DFT results

Task: estimate the r2SCAN+rVV10 result for monoclinic NpSe2Br2 (C2/m, no. 12).
Answer: ΔE_f -1.33 eV/atom